Task: estimate the PBEsol on HSE06 bands + SOC result for holes in 2H-WTe2 (P63/mmc).
Answer: total density-of-states effective mass at 300 K 0.86 m_0, effective density of states (300 K) 2.0 ×10¹⁹ per cm³, model-predicted Seebeck coefficient α at a doping level of 1e18 cm⁻³ and T = 300 K 420 uV/K, highest model-predicted power factor (PF) at 300 K 54 μW/(cm K²), high-frequency dielectric constant 13.9 and static dielectric constant 14.7

Q: What does r2SCAN+U give for CaNiP2O7 (P-1) (at 300 K)?
A: The a-axis lattice thermal conductivity is 3.0 W/(m K), the phonon thermal conductivity along b is 4.1 W/(m K) and the phonon thermal conductivity parallel to c is 3.2 W/(m K).

Q: What does r2SCAN+rVV10 and r2SCAN give for MoO2Cl2·H2O (Pmn21)?
A: The maximum thickness-shear-mode (TSM) coupling coefficient k² is 10.2 %, the thin-film piezo coefficient e31f (max.) is 0.39 C m⁻² and the maximum energy harvesting figure of merit is 3.7 GPa.

Q: What does DFT (r2SCAN) give for Zr6Ir7Al16 (Fm-3m) (remark: without LO-TO splitting)?
A: The highest optical phonon frequency at Γ is 402 cm⁻¹.

Task: estimate the r2SCAN+rVV10 result for MgGa2Se4 (I-4) (at 300 K).
Answer: median mean free path of heat carriers 79 nm, v_median of heat-carrying phonons 2.1 km s⁻¹ and τ_median of heat-conducting phonons 35 ps

Task: estimate the DFT (r2SCAN) result for alpha-Na2PtO3 (C2/c) (T = 600 K).
Answer: median group speed of heat-carrying modes in the direction of best heat conduction 2.5 km s⁻¹ and median heat-carrier lifetime in the most thermally conductive direction 5.3 ps

Task: estimate the r2SCAN and r2SCAN+rVV10 result for Ge4Te3Se (P2/c) (remark: has imaginary modes).
Answer: high-frequency dielectric constant 50.7, refractive index (RI) 7.12, birefringence 2.254, R (below Eg) 0.568, electronic polarizability αe 46.6 Å³ per formula unit and wavenumber of the highest-lying longitudinal polar phonon 187 cm⁻¹

Q: What does DFT (r2SCAN) give for 2H-Ag?
A: The mean Ag on-site force constant is 77 N/m.

Task: estimate the DFT (r2SCAN) result for Ca5Ir2 (C2/c).
Answer: mean atomic volume 27.4 Å³ per atom

Q: What does HSE06 + SOC give for p-type transport in BiGaS3 (Ama2)?
A: The highest power factor normalised by the relaxation time at 300 K is 14 ×10¹⁰ W/(m K² s), the highest power factor normalised by the relaxation time at 600 K is 26 ×10¹⁰ W/(m K² s) and the highest power factor normalised by the relaxation time at 900 K is 36 ×10¹⁰ W/(m K² s).

Q: What does r2SCAN+U give for CoMn(PO4)2 (P21/m) (remark: without LO-TO splitting)?
A: The highest optical phonon frequency at Γ is 1192 cm⁻¹.

Q: What does r2SCAN+rVV10 and r2SCAN give for ZnSb2 (P21/c)?
A: The average LO phonon energy is 17 meV.